NbPSe [Immm, no. 71] by DFT (PBEsol) → net magnetic moment μ 0.00 μB/atom
NaScCl4 [Pbcn, no. 60] by hybrid DFT (HSE06) → net magnetic moment μ 0.00 μB/atom
BaAuGa [P213, no. 198] by DFT (r2SCAN) → net magnetic moment μ 0.00 μB/atom
AlSe [P-6m2] by r2SCAN+rVV10 → net magnetic moment μ 0.00 μB/atom